DFT results

* GaBP2 (space group P-4m2): rSCAN lowest optical phonon at the zone centre (negative if imaginary) 165.0 cm⁻¹
* Ti2SiGe (space group Pmmm): PET-MAD-S 1.6 (machine-learned potential) lowest optical phonon at the zone centre (negative if imaginary) 98.54 cm⁻¹
* AsIn3P2 (space group I-4m2): MACE-MPA-0+D3(BJ) (machine-learned potential) lowest optical phonon at the zone centre (negative if imaginary) 58.28 cm⁻¹
* alpha-tin monosulfide, +2.4% biaxial strain parallel to (100), zero out-of-plane strain: rVV10 lowest optical phonon at the zone centre (negative if imaginary) 35.50 cm⁻¹
* Pb2AlTaO6 (lead aluminum tantalum oxide) (space group P4/mmm): SevenNet-l3i5 (machine-learned potential) lowest optical phonon at the zone centre (negative if imaginary) 20.32 cm⁻¹
* KF (space group Fm-3m), +2.4% biaxial strain in the (001) plane, other dimensions held: r²SCAN lowest optical phonon at the zone centre (negative if imaginary) 161.9 cm⁻¹
* Pb3HgO4 (lead mercury oxide) (space group P4/mmm): rVV10 lowest optical phonon at the zone centre (negative if imaginary) -174.9 cm⁻¹
* Hg3SSe3Zn (space group R3m): Stillinger-Weber (force field) lowest optical phonon at the zone centre (negative if imaginary) 66.11 cm⁻¹
* C2MoSi (space group P3m1), ε_[0001] = +3%, uniaxial: r²SCAN lowest optical phonon at the zone centre (negative if imaginary) 163.7 cm⁻¹
* HgCdZnTe3 (space group P3m1): SevenNet-0+D3(BJ) (machine-learned potential) lowest optical phonon at the zone centre (negative if imaginary) 20.39 cm⁻¹
* ferroelectric lithium tantalate (space group R3c), +0.75% (0001) biaxial strain: GGA-PBEsol lowest optical phonon at the zone centre (negative if imaginary) 137.4 cm⁻¹
* zirconium silicate (space group F-43m): GGA-PBEsol lowest optical phonon at the zone centre (negative if imaginary) 48.69 cm⁻¹, mean electronic relative permittivity 2.317 [expt.: ZrSiO4 (zircon, I41/amd): electronic permittivity = 3.84 (at optical frequencies, approximate)]
* defect chalcopyrite Al2HgSe4 (space group I-4), -3% (110) biaxial strain: GGA-PBEsol lowest optical phonon at the zone centre (negative if imaginary) 47.48 cm⁻¹
* HfZr3Si4 (hafnium zirconium silicide) (space group Pmm2): PET-MAD-S 1.6 (machine-learned potential) lowest optical phonon at the zone centre (negative if imaginary) -68.93 cm⁻¹
* antifluorite Li2Te (space group Fm-3m), at 4 GPa: r²SCAN lowest optical phonon at the zone centre (negative if imaginary) 308.4 cm⁻¹, mean electronic relative permittivity 4.734, long-wavelength refractive index (mean over directions) 2.176, birefringence (extraordinary less ordinary index) 0.000
* PZT 50/50 (space group Pmm2), +1% biaxial strain parallel to (001), zero out-of-plane strain: r²SCAN lowest optical phonon at the zone centre (negative if imaginary) -42.84 cm⁻¹